{"formula": "rhombohedral nickel subsulfide", "xc": "PET-OMat-S (machine-learned potential)", "formation enthalpy [eV atom⁻¹]": -0.36, "expt.": "formation enthalpy -203 kJ/mol (trigonal, 298 K)"}
{"formula": "1T-platinum diselenide", "xc": "r²SCAN", "remark": "doubtful: it includes the strain energy of another functional's geometry", "formation enthalpy [eV atom⁻¹]": -0.43}
{"formula": "Li2HCl", "sg": "R-3m", "case": "(11-20) surface, 8.3 Å film", "xc": "HSE06@PBE", "computed direct gap E_g,dir [eV]": 4.596}
{"formula": "In₂NP", "sg": "No. 156", "case": "(112̄0)-oriented surface, 9.7-Å-thick slab", "xc": "r²SCAN", "E_vac − E_CBM [eV]": 4.73}